Simulation summary

We ran r2SCAN+rVV10 on N at the coincidence interface between Ru(0001) and bilayer graphene (one solute atom per 0.82 nm², matched at 13:16 surface cells, rotated by 13.9°, graphene strained by -1% and -1%) (remark: the same calculation in r2SCAN missed its lab check; an idealized interface, with no sites tried inside the graphene; may not be fully relaxed) and found that its Rice-Wang change in the work of separation per solute atom (negative if embrittling) (solute on the graphene fracture surface) is 4.50 eV and its change in the work of separation per area (solute on the graphene fracture surface) is 0.88 J/m². We ran LDA on r2SCAN geometries on slip on (110) with slip vector [001] in RuSi in Pm$\bar{3}$m, cubic (remark: not checked against measurements) and found that its unstable stacking fault energy (relaxed only along the normal) is 1417 mJ/m². When an extra Mo atom in amorphous Si4O5N2 (Fermi level at mid-gap) is calculated with DD-PBE0 on r2SCAN geometries (remark: not checked against measurements; a learned potential made the glass; no lower charge was tried), the most stable charge state is 0.00 e. When solid Al(C7H9N)Cl3 (C7H9N has SMILES Cc1cncc(C)c1) (molecular crystal, space group P-1, 2 formula units per primitive cell, hypothetical packing copied from the Ga analogue) is calculated with rev-vdW-DF2 (remark: this method missed its lab check on differences between like compounds; this functional's sublimation energies depend on the pseudopotentials), the static sublimation energy (no vibrations) is 124.6 kJ/mol, the sublimation enthalpy at 298 K is 118.0 kJ/mol, the energy to separate the crystal into unrelaxed molecules is 131.9 kJ/mol and the energy change of a free molecule on relaxing from its shape in the crystal is -7.3 kJ/mol.